| Compound | Symmetry | Case | Functional | Remark | Result |
|---|---|---|---|---|---|
| δ-AuSn | P63/mmc | - | r²SCAN+SOC | not checked against measurements | λ_ep 0.546; λ_tr (∥ a) 0.549; transport electron-phonon coupling strength λ_tr for current along c 0.626; ω_log 6.82 meV |
| gaseous HfCl(NH2)2 | - | name: diamidochlorohafnium | PBE0-D3(BJ)//ωB97X-D3(BJ) | not checked against measurements | vertical ionisation energy (VIE) 6.64 eV; adiabatic ionization potential 6.43 eV; electron affinity at the fixed neutral geometry 0.36 eV; AEA 0.47 eV; VDE of the anion 0.60 eV |
| OH-terminated amorphous InGaZnO4 (6.9 OH nm⁻²) | - | reaction HfCl4 → HfCl3* + Cl* at a full inhibitor layer of (dimethylamino)trimethylsilane (bound by SiMe3(NMe2) + H* → SiC3H9* + C2H7N; 3.4 per nm²), less one molecule per cell,, lateral cell area: 1.16 nm² | optB88-vdW//r²SCAN+rVV10 | not checked against measurements; one patch of a glass that a learned potential made; the slab has a lower form | reaction energy to the adsorbed products, relative to the separated reactants -1.83 eV |
| O penetration into Rh(111) | - | 1.8 O/nm², most stable site at depth ≤ 2.15 Å → most stable site at 2.15–4.3 Å depth | RPBE + harmonic transition-state theory on rescaled rev-vdW-DF2 geometries and vibrations | - | log₁₀(k/s⁻¹) at 200 °C -8.4; log₁₀(k/s⁻¹) at 300 °C -4.6; log₁₀(k/s⁻¹) at 400 °C -2.0 |
| otherwise Cl-passivated Si(001)-2×1 surface with rebonded SB steps | - | reaction H* + H* → H2(g) (recombinative desorption) at two neighbouring rebonded atoms at a step's foot (Si-H and Si-H), 4.73 nm² slab cell | transition-state theory on rev-vdW-DF2//r²SCAN+rVV10 | r2SCAN+rVV10 missed its lab check on barriers | log10 k (k in s⁻¹) at 400 °C -1.3; log10 k (k in s⁻¹) at 600 °C 2.3; log10 k (k in s⁻¹) at 800 °C 4.5; log10 k (k in s⁻¹) at 1000 °C 6.1 |
| OH-terminated amorphous Al2O3 (7.2 OH nm⁻²) | - | reaction O-H* + Mo(NMe2)4 → O-Mo(NMe2)3* + HNMe2 (Mo(NMe2)4 = tetrakis(dimethylamido)molybdenum) at a full inhibitor layer of aniline (bound by aniline + OH* → C6H6N* + H2O; 4.5 per nm²), less one molecule per cell,, lateral cell area: 1.11 nm² | optB88-vdW//r²SCAN+rVV10 | not checked against measurements; from a constrained structure, not a true saddle; one patch of a glass that a learned potential made; the slab has a lower form | E_TS relative to the separated reactants 4.35 eV; activation barrier relative to the adsorbed state 5.29 eV; ΔE‡ shift of the TS level by the inhibitor (inhibited − uninhibited, best site on each) 5.59 eV |
| gas-phase dissociative ionization e⁻ + WF5(OEt) → WF4(OEt)⁺ + F + 2 e⁻ | - | - | PBE0-D3(BJ)//ωB97X-D3(BJ) | not checked against measurements | thermochemical onset at 0 K 12.59 eV |
| reaction of the SiO2 model cluster Si(OH)2F-OSi(OH)3 with OH⁻ and N(CH3)4⁺ in water that breaks the Si–O bond | - | 3 extra explicit H2O, [preassociated etchant] = 1 M, associative mechanism | ωB97M-V/SMD//B3LYP-D4 | this method missed its lab check; the change with temperature is unreliable | activation free energy at 80 °C (largest rise from the reactants or any earlier minimum) 43.9 kJ mol⁻¹; log10 k (Eyring, per bond, k in s⁻¹, 80 °C, 1 M preassociated etchant) 6.4 |
| substitutional F on the O site in amorphous In-Zn-O (In:Zn = 1:2) | - | in place of an O atom that was bonded to Zn at 1.96 and 2.03 Å and In at 2.06 and 2.46 Å, Fermi level at the bottom of the conduction band, with 1/2 F2 and 1/2 O2 as references | r2SCAN meta-GGA | a learned potential made the glass; not checked against measurements; one site in one model | defect formation energy, q = +1 -1.58 eV |
| two-atom system of uncharged Cr and Pt in free space | - | lowest electronic state found, relative to the separated-atom limit | scalar-relativistic LDA | not checked against measurements; lacks spin-orbit coupling, which matters here | pair interaction energy at an interatomic distance of 1.6 Å 2.732 eV; pair interaction energy at an interatomic distance of 1.8 Å -2.280 eV; pair interaction energy at an interatomic distance of 2 Å -3.861 eV |
| amorphous Si3N4 with 4.3 NH2 and 4.3 NH per nm² | - | H2 adsorbed on a full inhibitor layer of methanesulfonic acid (bound by MeSO3H + NH2* → CH3SO3* + NH3; 3.4 per nm²), 1.16 nm² cell, gas at 10 Pa | transition-state theory on HSE06-D3(BJ)//r²SCAN+rVV10 | r2SCAN+rVV10 missed its lab check on layers' densities and losses; one patch of a glass that a learned potential made; the slab has a lower form | log10(equilibrium coverage) of the molecularly adsorbed species at 250 °C, as a fraction of sites and with reactions neglected -7.5 |
| Be-alloyed rock-salt MgO containing 2 Be in place of Mg per 16 formula units | - | one quasi-random cell, (001) film clamped to the lattice of TiN, space group P1, pseudocubic axes a ≤ b, single domain at 0 K and fixed strain | DFT-LDA | the same calculation in r2SCAN+rVV10 missed its lab check; r2SCAN+rVV10 misses the rise in permittivity seen in real (Be,Mg)O films | average static dielectric constant 10.0; out-of-plane static dielectric constant 9.07; static dielectric constant ε_0 in the a direction 10.2; b-axis static dielectric constant 10.8; static permittivity ε_c 9.07 |
| SiGe | F-43m | recoiling Si atom, bonded to 4 Ge, 144-atom cell at 0 K, kicked about 3° off [100], 53° from pointing at a bonded neighbour, on a line that passes 1.8 Å from the Ge atom 4.2 Å ahead | r²SCAN molecular dynamics | not checked against measurements; from the kinematics of one head-on collision with a free atom | minimum incident Xe ion energy to transfer the threshold displacement energy (any surviving defect) 31.0 eV; knock-on threshold E_th (incident electron energy, any stable defect) 194 keV |
| F⁺ fragment ion production via e⁻ + SOF4 → SOF3 + F⁺ + 2e⁻ in the gas phase | - | - | PBE0-D3(BJ)//ωB97X-D3(BJ) | not checked against measurements | thermochemical onset at 0 K 20.95 eV |
| amorphous HfO2 on monolayer WSe2 | - | W atom (bonded to 5 Se at 2.49 to 2.54 Å and 1 W at 3.09 Å; 2.5 Å from the defect's centre; 3.1 Å into the monolayer WSe2 from the interface) at a Se vacancy (charge -1; spin moment 1 μB; 1.6 Å into the monolayer WSe2 from the interface) in a stack | PBEsol ΔSCF on HSE06+D3(BJ) geometries | atoms' shifts narrowly missed their lab check; one small model of the interface | initial-state part of the W 4f shift (relative to the mean line inside the monolayer WSe2 without the defect) -0.53 eV; final-state (screening) part of the W 4f shift (relative to the mean line inside the monolayer WSe2 without the defect) -0.05 eV |
| NiSi2 | Fm-3m | off-center F on Si's site | PBEsol + defect scattering theory | not checked against measurements; the real crystal may never be dilute in its defects | Δρ_0/c in the dilute limit 31.4 μΩ cm per at.% |
| bond-breaking step MoCl4* → MoCl3* + Cl* on oxygen-precovered molybdenum (110), 6.2 O nm⁻² | - | simulation cell of 1.12 nm² in the surface plane | harmonic transition-state theory on r²SCAN+rVV10//rev-vdW-DF2 | the same calculation in rev-vdW-DF2 missed its lab check on clean surfaces' barriers; the layer rearranges into a higher form than its reference, and a lower one may exist; it may split as it lands; may be too fast, as any rise to the separated fragments isn't counted | log10 k_fwd (s⁻¹) at 200 °C 8.5; log10 k_fwd (s⁻¹) at 300 °C 9.2; log10 k_fwd (s⁻¹) at 400 °C 9.8 |
| CHCHCHC adsorbed on Ru(0001) precovered with 3.9 N per nm² | - | 1.02 nm² cell | rev-vdW-DF2 | the layer rearranges into a higher form than its reference, and a lower one may exist; the search may have missed a lower arrangement of the layer | closest C(ads)–Ru(surf) contact 1.97 Å; d_max(C-C) within the adsorbate 1.46 Å; max. C-H bond length (adsorbate) 1.14 Å |
| alpha-gallium oxide | R-3c | Cu_{i}, best-case growth conditions for incorporation, μ_Cu = 0 eV with the elemental standard state as zero | r²SCAN with HSE06 band edges | a lower state may be missing; an unsure finite-size correction; not checked against measurements | charge-state +3 formation energy (E_F at the VB maximum) -3.75 eV |
| two-atom system of uncharged Ni and Ru in free space | - | vs. E_cm, classical scattering on the repulsive part of V(r), lowest state found | scalar-relativistic CCSD(T) | not checked against measurements; less sure, as one determinant describes the pair poorly | momentum-transfer cross section at 100 eV 3.75 Å²; momentum-transfer cross section at 300 eV 2.41 Å²; momentum-transfer cross section at 1000 eV 1.38 Å²; momentum-transfer cross section at 3000 eV 0.753 Å² |
| Pd3TlH | Pm-3m | DFT-r2SCAN optimised crystal structure | r²SCAN+SOC + Boltzmann transport with a constant mean free path | the same calculation in r2SCAN missed its lab check; the mean Hall coefficient's sign depends on the scattering that is assumed | ordinary low-field Hall coefficient R_H at 295 K (negative for electrons) 3.27 ×10⁻¹⁰ m³/C |
| In-Zn-O in the amorphous phase (In:Zn at. ratio 1:3) | - | melt-quench model no. 3, without defects | LAK ΔSCF on r²SCAN geometries | such values missed their lab check; a learned potential made the glass | change in the mean O 1s − In 3d binding energy difference relative to crystalline In2O3 0.00 eV; change in the mean O 1s − Zn 2p binding energy difference relative to crystalline ZnO -0.49 eV |
| aqueous-phase reaction of H2O with SiH2(OH)-SiH(SiH3)2 (Si cluster model) that breaks the Si-Si bond | - | extra explicit H2O: 3, medium: pure water, mechanism: direct with no adduct | ωB97M-V/SMD//B3LYP-D4 | this method missed its lab check | Gibbs free energy of association of the separated reactants into the reactant complex at 25 °C 13.9 kJ mol⁻¹; Gibbs free energy of TS1 (Si–O formation, Si–Si cleavage and H transfer) relative to the separated reactants at 25 °C 81.0 kJ mol⁻¹; Gibbs free energy change from the separated reactants to the bond-cleaved intermediate bearing a new group on the central atom at 25 °C 58.2 kJ mol⁻¹; TS2 free energy referenced to the free reactants (H-transfer step, T = 25 °C) 59.9 kJ mol⁻¹; Gibbs free energy change from the separated reactants to the product complex at 25 °C -81.4 kJ mol⁻¹ |
| LaPdPb | P-62m | DFT-r2SCAN optimised crystal structure | r²SCAN+SOC + Boltzmann transport with a constant mean free path | the same calculation in r2SCAN missed its lab check; so anisotropic that a polycrystal's value can lie far from the mean | apparent Hall density at T = 295 K based on the magnitude of the average R_H 1.16 ×10²² cm⁻³; Hall mobility μ_H at 295 K per nanometer of mean free path 1.34 cm2/V·s |